{"compound": "CuNiZr₂", "space_group": "#11", "system": "(010) surface, 4.1 Å slab", "method": "r2SCAN+rVV10", "electronic density of states near the Fermi level (within about 0.2 eV) [states/eV per atom]": 0.695}
{"compound": "CrHf₂B₆", "space_group": "#191", "method": "DFT (PBEsol)", "electronic density of states near the Fermi level (within about 0.2 eV) [states/eV per atom]": 0.258, "spin polarization around the Fermi energy [%]": 42.87, "arithmetic mean of the Voigt and Reuss shear moduli [GPa]": 227.3, "Hill Young's modulus E_H [GPa]": 525.1, "C11 [GPa]": 608.1, "C12 [GPa]": 83.97}
{"compound": "V4AuAlC2", "space_group": "P-6m2", "system": "(11-20) surface, 5.8 Å film", "method": "EV93", "electronic density of states near the Fermi level (within about 0.2 eV) [states/eV per atom]": 0.767}
{"compound": "Pd5Ni2", "space_group": "I4/mmm", "system": "(100) surface, 6.7 Å film", "method": "DFT-LDA", "electronic density of states near the Fermi level (within about 0.2 eV) [states/eV per atom]": 1.920, "spin polarization around the Fermi energy [%]": -37.53, "highest spin moment of any atom [Bohr magnetons]": 0.895}
{"compound": "TcRb₂Cl₂I₄", "space_group": "#12", "method": "DFT (PBEsol)", "electronic density of states near the Fermi level (within about 0.2 eV) [states/eV per atom]": 1.271}
{"compound": "Ni₃Sr₂", "space_group": "#164", "system": "(101̄0) surface, 14.0 Å slab", "method": "DFT (PBEsol)", "electronic density of states near the Fermi level (within about 0.2 eV) [states/eV per atom]": 1.093}
{"compound": "Pd7CuP2", "space_group": "I4/mmm", "system": "(100) surface, 7.8 Å film", "method": "DFT-LDA", "electronic density of states near the Fermi level (within about 0.2 eV) [states/eV per atom]": 0.523}
{"compound": "Ag", "space_group": "#225", "system": "(311) surface, 4.9 Å slab", "method": "HSE06 hybrid DFT", "remark": "doubtful: differences from other cells or methods may come from unequal k-meshes, smearings or other settings", "electronic density of states near the Fermi level (within about 0.2 eV) [states/eV per atom]": 0.225}